## beta-N$_4$Si$_3$, substitutional C impurity at the Si site paired with a substitutional Al impurity at the Si site, M$_{tot}$ = 0 μ_B at q = -1, M$_{tot}$ = 1 μ_B at q = -2
DFT (r2SCAN) results
remark: the pair isn't bound at some charges; such values missed their lab check
relaxation energy (charge -1, from the geometry of charge -2): 1.13 eV
Huang Rhys factor (charge -1, from the geometry of charge -2): 17
effective phonon energy (charge -1, along the -1/-2 configuration coordinate): 60 meV
effective phonon energy (charge -2, along the -1/-2 configuration coordinate): 40 meV
emission width at 0 K (hole capture at charge -2): 0.45 eV

## amorphous In-Ga oxide (In:Ga = 3:1), In atom (bonded to 5 O at 2.08 to 2.28 Å), defect-free, quenched sample 8
LAK on r2SCAN geometries results
remark: such values missed their lab check, which had only other elements; a learned potential made the glass
quadrupole coupling C_Q of ¹¹⁵In: -258 MHz

## hydroxylated α-Al2O3(0001), with 15.3 bridging OH per nm², band of the bend of OH bonded to two Al (the 2nd highest in wavenumber of 4 such; one mode per cell) at the reacting site after the step O-SiMe3* + AlMe3 → O-AlMe2* + SiMe4 (earlier: SiMe3(NMe2) binds at O-H and loses NMe2 as HNMe2), 1.4 nm² cell
DFT (PBEsol) results
remark: not checked against measurements; the product may have lower forms; rough, from few k-points
infrared intensity (per cell, summed over both in-plane directions): 170 km/mol

## aqueous-phase reaction of H2O with SiH$_2$(SiH$_3$)-SiH$_3$ (Si cluster model) that breaks the Si-Si bond, direct mechanism in pure water, no adduct, 4 extra explicit H2O, alternative to the lowest-energy path found
DLPNO-CCSD(T)/CBS//B3LYP-D4 plus ωB97M-V/SMD solvation results
remark: this method missed its lab check
Gibbs energy barrier at 25 °C (largest rise from the reactants or any minimum reached first): 148.2 kJ/mol

## reaction SiHC(CH3)(NCH3)2* → Me-amd* + SiH* on Ni/Si-terminated NiSi(010) (axes b < a < c), Me-amd: N,N'-dimethylacetamidinate
r2SCAN+rVV10//rev-vdW-DF2 results
remark: not checked against measurements
reaction energy (each species adsorbed separately): -1.10 eV

## clean (111) surface of rhodium, band of the torsion of CH3 bonded to two Rh (one mode per cell) at the reacting site after the step AlMe3 → AlMe2* + Me*, computational cell 1.0 nm² in area
DFT (PBEsol) results
remark: not checked against measurements; the product may have lower forms
infrared intensity (per cell, field normal to the surface): 0.0 km/mol

## gas-phase protonolysis TS for PtCl2(CO)2 + HBr → PtBrCl(CO)2 + HCl, singlet path
ωB97X-D3(BJ) results
magnitude of the imaginary frequency: 646 cm-1
total Hirshfeld charge on the first reactant's atoms: 0.16 e

## HfZrO4 (Pc), F on O's site next to Ti on Hf's site, an ordered alloy, in its lowest form at each charge
DD-r2SCAN results
remark: the supercell may bias an open shell's anisotropy; not checked against measurements
lowest principal value of the elastic dipole (positive if it expands the crystal) (charge 0): -4.3 eV
middle principal value of the elastic dipole (positive if it expands the crystal) (charge 0): -1.4 eV
highest principal value of the elastic dipole (positive if it expands the crystal) (charge 0): 0.2 eV

## CdTe (F$\bar{4}$3m), sodium interstitial at the Cd-core 30-degree Shockley partial, Burgers vector 1/6⟨112⟩, line along ⟨110⟩, glide plane (111), core structure: glide set, unreconstructed, one defect per 18.5 Å of line
DFT (r2SCAN) results
distance from Na to its nearest atom (at the core, charge +1): 3.09 Å
Löwdin charge of Na (at the core, charge +1): 0.59 e
distance of its best site from the core's centre (charge +1): 5.7 Å
excess Voronoi volume of its best site in the clean core (charge +1): 2.0 %

## wurtzite-structure GaN containing 16.7 at.% beryllium and 16.7 at.% germanium relative to total cations, fully relaxed, single Ga$_{32}$Be$_8$Ge$_8$N$_{48}$ SQS, single domain
r2SCAN+rVV10 results
remark: not checked against measurements
piezoelectric constant e33: 0.61 C/m²
piezoelectric constant e31: -0.32 C/m²
piezoelectric constant e15: -0.22 C/m²
piezoelectric constant e31,f of a clamped film: -0.45 C/m²

## hydroxylated ($\bar{1}$11) face of monoclinic-phase ZrO$_2$ bearing 4.5 bridging OH groups per square nanometer, surface Zr atom (bonded to 6 O, and to N of the adsorbate; 1.2 Å below the adsorbate-free surface's top heavy atom) beside the adsorbed product of the step O-H* + SiH(NMe2)3 → O-SiH(NMe2)2* + HNMe2, at a coverage of 0.75/nm²
r2SCAN ΔSCF on r2SCAN+rVV10 geometries results
remark: its lab check passed, but had no case like this; its calibration, in a metal, may not carry over; the product may have lower forms; less sure for a transition metal in a compound
core-level Zr 3d5/2 binding energy (from the vacuum level of the adsorbate-free surface, calibrated to one measured line): 186.37 eV

## RuTi (Pm-3m), Re migration by the vacancy mechanism, on Ti's site, paired with a vacancy of Ti
optB86b-vdW on r2SCAN geometries results
remark: the same calculation in r2SCAN missed its lab check; may not be converged with the cell's size
activation energy of diffusion at a fixed vacancy concentration: 3.33 eV

## amorphous gallium-zinc oxide (5:1 Ga:Zn), Zn atom (neighbours O at 1.92, 1.92 and 1.96 Å; H at 1.62 Å; nearest metal Ga at 2.85 Å; 1.62 Å from the defect) at interstitial H (charge -1; as H on metal; nearest metals Zn at 1.6 Å, Ga at 1.8 Å, Ga at 2.7 Å, Ga at 2.8 Å and Ga at 2.8 Å)
DFT (r2SCAN) results
remark: not checked against measurements; a learned potential made the glass; usually not the lowest form at this charge; without the cell's charged background, about 0.2 eV higher per unit of positive charge; with the core hole its sign may differ
initial-state Zn 1s binding-energy shift (relative to its element's mean in the defect-free film): 0.52 eV
initial-state Zn 1s binding-energy shift (relative to the same atom without the defect): 0.14 eV

## Pt(111)/monoclinic HfO$_2$(010)/Pt(111) stack, O atom (bonded to 3 Hf at 1.98 to 2.17 Å; 3.7 Å from the defect's centre; 4.4 Å into the monoclinic HfO2(010) from the electrode's outer plane) at C on O's site (1.3 Å outside the electrode's outer plane) in a stack
r2SCAN ΔSCF results
remark: atoms' shifts narrowly missed their lab check; one small model of the interface; atoms move off their sites; the oxide's binding energies are probably too high
core-level O 1s binding energy (from the Fermi level, calibrated to one measured line): 530.18 eV

## Nb_Hf near the a-HfO$_2$/a-SiO$_2$ interface, interface 2, depth 0.2 Å into a-HfO$_2$, 7 oxygen neighbors
hybrid DFT (HSE06) results
remark: one site in one model
net spin moment (charge state -3): 2 μB
length of the Nb atom's shortest bond, to O (charge state -3): 2.124 Å
intrinsic atomic orbital (IAO) charge of the Nb atom (charge state -3): 1.13 e
largest Hirshfeld spin of one atom, on Nb (charge state -3): 1.55 μB

## the reaction SiHCl3* → SiHCl2* + Cl* on Si-terminated TaSi2(10-12) precovered with 3.9 N(CH3)2 per nm², 1.53 nm² cell
r2SCAN+rVV10//rev-vdW-DF2 results
remark: the same calculation in rev-vdW-DF2 missed its lab check on clean surfaces' barriers; the layer rearranges into a higher form than its reference, and a lower one may exist; the barrier may be too low, as DFT didn't follow the whole path
reverse activation barrier from the separately adsorbed products: 1.55 eV

## hexagonal La2O3 (P-3m1), N on O's site next to Y on La's site, charge 0, spin 1/2, on the O site with 6 La at a mean 2.73 Å, about Cs symmetry, nucleus: O with 4 La at 2.36 to 2.45 Å, 5.01 Å from the atom with the most spin, mean of 2 alike
hybrid DFT (HSE06) results
isotropic ¹⁷O hyperfine coupling a: -2.25 MHz
axial ¹⁷O hyperfine coupling b (A∥ = a + 2b): -1.13 MHz
quadrupole coupling eQVzz/h of ¹⁷O: -0.54 MHz
field-gradient asymmetry η: 0.14
net spin on the atom (in its Voronoi cell): 0.006 electrons
net p spin on the atom (in its PAW sphere): 0.005 electrons

## the transition state of the gas-phase protolysis InClI2 + HI → InI3 + HCl, singlet path
ωB97X-D3(BJ) results
In-Cl distance (breaking bond): 2.46 Å
In-Cl Mayer bond order (breaking bond): 0.67
H-I distance (breaking bond): 1.78 Å
H-I Mayer bond order (breaking bond): 0.63
In-I distance (forming bond): 2.83 Å
In-I Mayer bond order (forming bond): 0.57

## amorphous In-Ga-Zn oxide (In:Ga:Zn = 2:3:1), Ga atom (neighbours O at 1.82, 1.83 and 1.86 Å; H at 1.64 Å; nearest metal Ga at 3.01 Å; 1.64 Å from the defect) at an O vacancy holding two H (charge +2; as one H on metal and a hydroxyl; the missing O was bonded to 1 In and 2 Ga; nearest metals Ga at 1.9 Å, In at 1.9 Å, Ga at 3.1 Å, Ga at 3.2 Å and Ga at 3.6 Å)
LAK ΔSCF on r2SCAN geometries results
remark: not checked against measurements; a learned potential made the glass; includes a lasting rearrangement of the glass; without the cell's charged background, about 0.2 eV higher per unit of positive charge
core-level Ga 2p binding-energy shift (relative to its element's mean in the defect-free film): 0.33 eV

## interstitial C at the Σ5 (310)[001] symmetric tilt grain boundary in bcc Mo, 0 K tensile test normal to the GB at fixed cross section, one C solute per 0.31 nm² of GB, bicrystal model with 52 sites, 5.2 Å smallest width and 13 Å GB spacing, elongation relative to the clean bicrystal, tension positive
DFT (r2SCAN) results
normal stress (at 13.5% strain): 27.4 GPa

## short-circuited Ru/wz-Al$_{0.67}$Sc$_{0.33}$N/Ru heterostructure with all layers (0001)-oriented, 8 cation planes thick, ordered alloy with zigzag chains of the rarer cation, hcp Ru strained to fit the film, abrupt single-domain model, with 1/3 N removed for each outermost cation at its top interface, polarized toward the top interface
RPBE on r2SCAN+rVV10 geometries results
remark: not checked against measurements; includes any change in the interface's reconstruction
energy change from the stoichiometric interface (relative to N2 at 0 K, uncorrected): 2.16 eV per N removed

## amorphous indium-gallium oxide (2:1 In:Ga), O atom (bonded to 3 In and 1 Ga; 3.11 Å from the defect) at interstitial H (charge -1; as a hydroxyl; nearest metals In at 2.4 Å, In at 2.5 Å, In at 2.5 Å, In at 2.6 Å and Ga at 3.0 Å)
DFT (r2SCAN) results
remark: not checked against measurements; a learned potential made the glass; metals trap two of the electrons, and in HSE06 such forms are almost never as stable as charge +1; includes a lasting rearrangement of the glass; without the cell's charged background, about 0.2 eV higher per unit of positive charge; with the core hole its sign may differ
initial-state O 1s binding-energy shift (relative to its element's mean in the defect-free film): -0.20 eV
initial-state O 1s binding-energy shift (relative to the same atom without the defect): -0.27 eV

## a shorted capacitor of polar (Pca21) Hf0.5Zr0.5O2 (001) between TaN(001) electrodes, 8 cation planes thick, ordered alloy, rock-salt TaN strained to fit the film, abrupt single-domain model, polarization counted from cubic fluorite
LDA on r2SCAN+rVV10 geometries results
remark: not checked against measurements; the electrode is strained by up to 6.9%
out-of-plane electric field in the film (negative if it opposes the polarization): -2.5 MV/cm

## amorphous indium-zinc oxide (1:1 In:Zn), random atom, pristine
HSE06 ΔSCF on r2SCAN geometries results
remark: not checked against measurements; a learned potential made the glass
scatter (1σ) of the core-level Zn 2p binding-energy shift (over 14 sites): 0.23 eV

## amorphous gallium-zinc oxide (1:2 Ga:Zn), Ga atom (bonded to 4 O; 2.49 Å from the defect) at an O vacancy (charge +2; the missing O was bonded to 2 Ga and 2 Zn; nearest metals Zn at 2.1 Å, Ga at 2.2 Å, Ga at 2.5 Å, Zn at 2.6 Å and Zn at 3.1 Å)
LAK on r2SCAN geometries results
remark: such values missed their lab check; a learned potential made the glass; includes a lasting rearrangement of the glass
quadrupole coupling C_Q of ⁷¹Ga: 35.5 MHz

## clean bixbyite Y$_2$O$_3$(111) surface, etch step SOCl2(g) → Cl (on 3 Y) + SOCl (on 1 O and 1 Y) (SOCl2 breaking its S-Cl bond), simulation box with 1.94 nm² in-plane area
r2SCAN+rVV10 results
zero-point correction to the adsorption energy before reaction: 0.02 eV
zero-point correction to the reaction energy (from the separated reactants to the product): 0.04 eV

## θ-NTa, Ta vacancy paired with a substitutional Zr impurity at the Ta site, ground-state configuration along the migration path
DFT (PBEsol) results
remark: a rival form or path lies close; not checked against measurements
relaxation volume: -1.1 Å³

## amorphous In-Zn oxide (In:Zn = 2:1), O atom (neighbours Zn at 1.99 Å (which has 4 O), In at 2.09 Å (5 O), In at 2.14 Å (5 O), In at 2.21 Å (6 O)), defect-free, quenched sample 6
DFT (r2SCAN) results
remark: not checked against measurements; a learned potential made the glass
initial-state O 1s binding-energy shift (relative to its element's mean in the defect-free film): -0.04 eV

## a bilayer of ZrSSe (S-Zr-Se from the bottom) on GaSe in AbbA CaB stacking, sites lettered from the bottom, anions in capitals, strained to a common lattice
rev-vdW-DF2 results
remark: not checked against measurements
electrostatic potential step (vacuum above minus below): -47.4 mV
interlayer shear mode of rigid layers: 11.6 cm-1
interlayer breathing mode of rigid layers: 28.8 cm-1

## α-cristobalite SiO$_2$(101) at a hydroxyl coverage of 4.9 nm⁻² (one OH per silanol Si), reaction O-Zr(NEtMe)3* + H → O-Zr(NEtMe)2(NMeCHMe)* + H2 (hydrogen abstraction by a radical; following O-H* + Zr(NEtMe)4 → O-Zr(NEtMe)3* + HNEtMe; the grafted Zr is bonded to one O and one OH of the surface), simulation box cross-sectional area: 1.63 nm2
r2SCAN+rVV10 results
remark: no other adsorption site was searched
zero-point correction to the adsorption energy before reaction: 0.07 eV

## amorphous indium-zinc oxide (5:1 In:Zn), O atom (neighbours In at 2.06 Å (which has 5 O), Zn at 2.10 Å (4 O), Zn at 2.15 Å (5 O), In at 2.29 Å (5 O); 2.8 Å from the defect) at an O vacancy (charge +2; the missing O was bonded to 2 In and 1 Zn; nearest metals Zn at 2.3 Å, In at 2.5 Å, In at 2.9 Å, Zn at 3.2 Å and In at 3.2 Å)
HSE06 ΔSCF on r2SCAN geometries results
remark: not checked against measurements; a learned potential made the glass; without the cell's charged background, about 0.2 eV higher per unit of positive charge
core-level O 1s binding-energy shift (relative to its element's mean in the defect-free film): 0.25 eV

## zinc-blende GaAs (F-43m), Al on Ga's site, neutral
HSE06 (partly with r2SCAN force constants) + T-matrix results
remark: not checked against measurements
lowest resonant phonon-scattering frequency (sharp or broad, from the scattering phase shifts): 3.5 THz